Simulation summary

| formula | symmetry | case | functional | remark | result |
|---|---|---|---|---|---|
| hexagonal Ru | P63/mmc | Zn replacing Ru at the I1 fault, (0001) plane, | PBEsol on r2SCAN geometries | not checked against measurements; the reference site may not be converged | segregation energy at the site closest to the fault plane (negative = bound) -0.296 eV |
| wurtzite-structure AlN containing 12.5 at.% zinc and 12.5 at.% titanium relative to total cations | - | zero external stress, random alloy modelled by one Al36Zn6Ti6N48 SQS, no domain walls | DFT (PBEsol) | not checked against measurements | elastic constant C11 332 GPa; elastic constant C12 141 GPa; elastic constant C13 119 GPa; elastic constant C33 279 GPa; elastic constant C44 93 GPa |
| Zr in bcc Mo at the Σ = 3 symmetric tilt boundary, GB plane (111), rotation axis [1-10] | - | substitutional at the most open Mo site, one solute per 0.69 nm² | r2SCAN meta-GGA | this method missed its lab check | solute binding energy relative to a substitutional site in bulk Mo, negative if bound -0.50 eV |
| rearranged, initially bare β-Si3N4(0001) with 4.0 N/nm² each replaced by 3 F | - | removal of one surface atom as SiF4(g), 1.50 nm² surface cell | HSE06//r2SCAN+rVV10 | not checked against measurements; a rebuilt layer, which a real surface needn't reach; an upper bound | ΔE_rem (minimum over sites found, any ligands supplied by the surface) 5.64 eV |
| otherwise H-passivated Si(001)-(2×1) surface | - | band of the antisymmetric Ge-H stretch of GeH3 bonded to Si (mixed with the antisymmetric Ge-H stretch of GeH3 bonded to Ge; 2 modes per cell) at the reacting site after the step Ge2H6(g) → GeH3* + GeH3* (at neighbouring atoms of two dimers in one row (bare Si and bare Ge)), cell area 2.4 nm² | r2SCAN+rVV10 | the product may have lower forms | mean bond length ⟨r⟩ of the stretching bonds 1.529 angstrom; Cartesian spring constant between the bonded atoms along the internuclear axis 15.7 eV/Å²; proportion of the band due to the named motion 71 % |
| pair of neutral Co and Sn atoms in vacuum | - | b = 0 trajectory on the lowest electronic state found, as a function of relative translational energy | scalar-relativistic r2SCAN | not checked against measurements | minimum internuclear distance at a collision energy of 300 eV 0.853 angstrom; minimum internuclear distance at a collision energy of 1000 eV 0.616 angstrom; minimum internuclear distance at a collision energy of 3000 eV 0.4435 angstrom |
| the gas-phase dissociation SnCl2(NH2) → SnCl2 + NH2 | - | - | PBE0-D3(BJ)//ωB97X-D3(BJ) | not checked against measurements | BDE(0 K) 1.28 eV |
| a-InGaZnO4 cooled at a rate of 270 × 10¹² K/s | - | Ga atom (bonded to 4 O; 3.15 Å from the defect) at an O vacancy holding one H (charge +1; as H on metal; the missing O was bonded to 1 In, 1 Ga and 1 Zn; nearest metals Ga at 1.8 Å, Zn at 1.9 Å, In at 2.2 Å, Zn at 3.2 Å and Ga at 3.2 Å) | HSE06 on r2SCAN geometries | such values missed their lab check; a learned potential made the glass; the sign means little, as η is near 1 | NQCC C_Q for Ga-71 -18.5 MHz |
| a-TiO2 with a surface OH coverage of 4.1 per nm² | - | bis(ethylcyclopentadienyl)ruthenium adsorbed on a full inhibitor layer of acetylacetone (enol) (bound by Hacac + OH* → C5H7O2* + H2O; 2.0 per nm²), 1.46 nm² surface unit cell, gas-phase pressure of 10 Pa | transition-state theory on optB88-vdW//r2SCAN+rVV10 | not checked against measurements; one patch of a glass that a learned potential made; with estimated vibrations | log10 of the equilibrium fractional coverage by the intact molecule at 250 °C, ignoring reactions -1.5 |
| cubic BAs | F-43m | interstitial hydrogen atom, 1 × 10²⁰ cm⁻³ neutral defects, each with 1 unpaired spin | HSE06 (partly with r2SCAN force constants) + T-matrix and Boltzmann transport | the same calculation in r2SCAN missed its lab check; leaves out scattering by the defect's spin or reorientation; from a small supercell, whose images affect the defect strongly; rough, as an atom is too loosely held to be harmonic | mean defect scattering rate of 1.5 THz phonons 0.25 ns⁻¹; mean defect scattering rate of 2 THz phonons 0.94 ns⁻¹; mean defect scattering rate of 3 THz phonons 9.7 ns⁻¹; mean defect scattering rate of 4 THz phonons 95 ns⁻¹; mean defect scattering rate of 6 THz phonons 41 ns⁻¹; mean defect scattering rate of 8 THz phonons 28 ns⁻¹ |
| gas-phase negative ion formation via e⁻ + PdOCl → PdCl⁻ + O | - | - | r2SCAN-D4//ωB97X-D3(BJ) | not checked against measurements | thermochemical onset at 0 K 1.25 eV |
| tetragonal (P42/nmc) Hf0.5Zr0.5O2 with La on 12.5% of the cation sites, Ce on 6.25% of the cation sites and compensating vacancies on 3.12% of the O sites | - | stress-free, one quasi-random Hf13Zr13La4Ce2O62 cell | r2SCAN+rVV10 | this method missed its lab check; the polar phase is strongly distorted; the tetragonal cell is distorted, and is tetragonal only on average | ΔE relative to the polar Pca2_1 phase -12.9 meV per formula unit |
| W on Ta's site in amorphous Ta40W35Si25 | - | mean over sites | PBEsol on r2SCAN geometries | not checked against measurements; a learned potential made the glass; only 2 sites gave a value; sites were chosen for an easy hop of the host's atom | energy gained on bringing a Ta vacancy from far away to a neighbouring site -0.21 eV; energy barrier for hopping into an adjacent Ta vacancy 1.02 eV; Ea(vacancy hop) − Ea(Ta self-hop), from barrier difference minus vacancy binding 0.36 eV |
| fluorinated monoclinic HfO2(-111), with 18.3 F per nm² | - | Hf atom (bonded to 4 Cl, and to 2 F of the surface) of intact adsorbed HfCl4, coverage 0.76 per nm² | PBEsol ΔSCF on r2SCAN+rVV10 geometries | its lab check passed, but had no case like this; the surface is metastable, as it has a lower form; partly dissociated, with a bond stretched by over 18%; a bond of the surface opens; less sure for a transition metal in a compound | Hf 4f7/2 binding energy shift relative to the substrate peak -0.10 eV |
| Me-amd adlayer on Rh(111) | - | 1.57 nm² cell, Me-amd: N,N'-dimethylacetamidinate | rev-vdW-DF2 | a forced packing, past saturation | WF at 4.5 per nm² 2.83 eV; mean Bader charge per adsorbate at 4.5 per nm² -0.39 e |
| the gas-phase reaction AlMe2(Me-amd) → AlMe(Me-amd) + Me | - | Me-amd: N,N'-dimethylacetamidinato | r2SCAN-D4//PBE0-D3(BJ) | not checked against measurements | bond dissociation enthalpy at 298 K 328.5 kJ mol⁻¹ |
| bare tungsten(110) | - | reaction MoCp2H2 → MoH(C5H5)2* + H* (MoCp2H2 = bis(cyclopentadienyl)dihydridomolybdenum) at a full inhibitor layer of bis(dimethylamino)dimethylsilane (bound by SiMe2(NMe2)2 → SiC4H12N* + C2H6N*; 1.3 per nm²), 1.48 nm² supercell | r2SCAN+rVV10 | not checked against measurements; the inhibitors move aside, over an unknown barrier | final-state energy with products adsorbed, relative to reactants at infinite separation 0.30 eV |
| the reaction SiCl3N(C(CH3)(NCH(CH3)2))(CH(CH3)2)* → SiCl2N(C(CH3)(NCH(CH3)2))(CH(CH3)2)* + Cl* on Si-terminated CoSi2(111) | - | - | r2SCAN+rVV10//rev-vdW-DF2 | the same calculation in rev-vdW-DF2 missed its lab check | apparent activation barrier, referenced to the gas-phase reactant 0.69 eV |
| three-step thermal ALD of TiAl on aluminum-terminated γ-phase TiAl(110) with Ti(C6H6)2, AlI3 and H2 dosed in that order | - | doses: 10 Pa for 2 s then 100 Pa for 10 s then 100 Pa for 10 s, with 5 s purges | a mean-field microkinetic model on RPBE//rev-vdW-DF2 (worse than guessing on published processes) | this model missed its lab check; the model has no sink for the precursor's carbon, so any that stays limits growth; saturation is unsure, as dense layers rebuild the surface; etching; that may be false, as this functional puts deposition too far uphill; the amount may depend on the film's assumed reach | net Al atom uptake per ALD cycle at 300 °C -7.5 atoms/nm²; net Ti atom uptake per ALD cycle at 300 °C -7.5 atoms/nm²; net Al atom uptake per ALD cycle at 400 °C -7.5 atoms/nm²; net Ti atom uptake per ALD cycle at 400 °C -7.5 atoms/nm² |
| sulfur substituted for copper at the (101)[010] symmetrical tilt grain boundary in theta-CuAl2 | - | A = 0.92 nm² per solute | r2SCAN meta-GGA | not checked against measurements; a lower structure of the clean boundary exists | Rice-Wang change in cleavage work per impurity atom (negative when embrittling), impurity at its minimum-energy site on either cleaved surface -1.89 eV; areal change in separation energy caused by the solute, for the most favorable site on either fracture surface -0.33 J/m²; surface segregation energy from a substitutional site in bulk CuAl2, solute at its most stable site on either fracture surface (negative if bound) -2.44 eV |
| α-cristobalite SiO2(101) with 4.9 single silanols per nm² | - | Mo atom (in Cl4Mo; bonded to 4 Cl, and to O of the surface) of the adsorbed product of the step O-H* + MoCl5 → O-MoCl4* + HCl, coverage 0.61 per nm² | r2SCAN ΔSCF on r2SCAN+rVV10 geometries | not checked against measurements; the product may have lower forms; about the mean of a spin-split line; functionals disagree widely; less sure for a transition metal in a compound | initial-state part of the Mo 3d5/2 shift (relative to Mo bonded to 6 C in gaseous hexacarbonylmolybdenum) 4.30 eV |
| a free-standing (100) film of 6 cation layers cut from polar orthorhombic (Pca21) Hf0.5Zr0.5O2 | - | polar axis c, Hf and Zr in alternate planes, 2×1 cell, bare | HSE06 on r2SCAN+rVV10 geometries | not checked against measurements; the k-mesh can miss a band edge | ionisation energy of the positively polarised face 8.20 eV; IP (P⁻ surface) 8.97 eV; electron affinity of the positive polar surface 3.10 eV; EA of the negatively polarized surface 3.87 eV; computed band gap (counting any surface states) 5.10 eV |
| aqueous oxidation of the Si-Sb bond of SiH2(OH)-SbH2 (a cluster model of antimony-doped silicon) by H2O2 | - | stepwise oxidation mechanism, 3 additional explicit waters, etchant concentration 1 mol/L | ωB97M-V/SMD//B3LYP-D4 | this method missed its lab check | ΔEel(separated reactants → product complex) -466.7 kJ mol⁻¹ |
| AlN(10-10) with one OH on each top Al and one H on each top N, with adsorbed H2S | - | adsorbed without dissociation, 1.08/nm² | r2SCAN+rVV10 | not checked against measurements; the surface is metastable, as it has a lower form | adsorption energy (negative if bound) -0.39 eV |
| monoclinic ZrO2 | P21/c | substitutional germanium impurity at the zirconium site | r2SCAN meta-GGA | - | dNN(Ge–O) at q = +2 1.85 angstrom; distance of the Ge atom from the lattice site, charge +2 0.44 angstrom; dNN(Ge–O) at q = 0 1.87 angstrom; distance of the Ge atom from the lattice site, charge 0 0.22 angstrom; dNN(Ge–O) at q = -2 1.93 angstrom; distance of the Ge atom from the lattice site, charge -2 0.28 angstrom |
| the aqueous equilibrium [Co(H2O)6]³⁺ + Cl⁻ ⇌ [CoCl(H2O)5]²⁺ + H2O | - | - | PBE0-D3(BJ)/SMD//B3LYP-D4 with no outer waters | the same calculation in ωB97M-V/SMD missed its lab check; the method's mean absolute error on like measurements is 8.8 log units | common logarithm of the equilibrium binding constant at 25 °C 15.7 |
| cubic Ni2W3N | P4132 | r2SCAN-optimized geometry | r2SCAN + SOC + Boltzmann transport with a constant relaxation time | the same calculation in r2SCAN missed its lab check on Hall coefficients for a constant mean free path | ordinary RH at 295 K (low-field limit, negative if electron-like) 2.45 ×10⁻¹⁰ m³/C |
| reaction Mo((CH3)3CNH)(NH2)* → Mo((CH3)3CNH)(NH)* + H* on Mo/N-terminated β-Mo2N(001) | - | - | RPBE//rev-vdW-DF2 | this method puts whole depositions too far uphill; the program warned about an electronic state | energy of reaction with all species adsorbed separately 0.05 eV |
| amorphous Ga2O3 | - | O atom (bonded to 3 Ga; 3.82 Å from the defect) at an O vacancy holding one H (charge -1; as H on metal; the missing O was bonded to 4 Ga; nearest metals Ga at 1.2 Å, Ga at 1.5 Å, Ga at 3.2 Å, Ga at 3.4 Å and Ga at 3.4 Å) | r2SCAN meta-GGA | such values missed their lab check; a learned potential made the glass; metals trap two of the electrons, and in HSE06 such forms are almost never as stable as charge +1 | ¹⁷O quadrupole coupling constant (C_Q) 5.68 MHz; electric field gradient asymmetry parameter 0.19 |
| the gas-phase reaction Al(N(CH3)2)2Cp → AlH(N(CH3)2)Cp + CH3NCH2 | - | - | CCSD(T)//PBE0-D3(BJ) | not checked against measurements | 298 K enthalpy of reaction 143.7 kJ mol⁻¹ |
| pair of neutral Be and Ga atoms in vacuum | - | collision treated classically, repulsive wall only, lowest state found, as a function of relative translational energy | scalar-relativistic MP2 | not checked against measurements | diffusion cross-section Q⁽¹⁾ at E = 100 eV 1.87 Å²; diffusion cross-section Q⁽¹⁾ at E = 300 eV 0.981 Å²; diffusion cross-section Q⁽¹⁾ at E = 1000 eV 0.410 Å²; diffusion cross-section Q⁽¹⁾ at E = 3000 eV 0.160 Å² |
| wurtzite-structure AlN containing 4.17 at.% zinc and 4.17 at.% silicon relative to total cations | - | zero stress, single Al44Zn2Si2N48 SQS, homogeneous polarization switching via the nonpolar h-BN-like phase | r2SCAN+rVV10 | this method missed its lab check; real films switch at far lower fields | Ec,int from the path's maximum slope, forward direction 33.8 MV/cm; intrinsic coercive field from the maximum slope of the switching path, backward 34.1 MV/cm |